Calculated properties

Task: estimate the r2SCAN result for Os2PtRe2 (R-3m, rhombohedral).
Answer: formation energy per atom -0.07 eV per atom